Calculated properties

amorphous InGaZnO4 of low density (5.24 g/cm³), Ga atom (bonded to 3 O; to 4 O without the defect; 2.76 Å from the defect) at an O vacancy (charge +2; the missing O was bonded to 2 Ga and 1 Zn; nearest metals Ga at 2.3 Å, Ga at 2.8 Å, Zn at 3.4 Å and In at 4.0 Å) / HSE06 on r2SCAN geometries (remark: such values missed their lab check; a learned potential made the glass) / quadrupole coupling C_Q of ⁷¹Ga: 63.2 MHz
the reaction Rh(C2H5)(CO)2* → Rh(C2H4)(CO)2* + H* on Rh(111) / harmonic transition-state theory on optB88-vdW//rev-vdW-DF2 (remark: the same calculation in rev-vdW-DF2 missed its lab check on barriers; further bonds break past the saddle) / log10 of the forward rate constant in s⁻¹ (200 °C): 10.5 / log10 of the forward rate constant in s⁻¹ (300 °C): 11.1 / log10 of the forward rate constant in s⁻¹ (400 °C): 11.5 / log10 of the backward rate constant in s⁻¹ (300 °C, per site at unit coverages): 6.9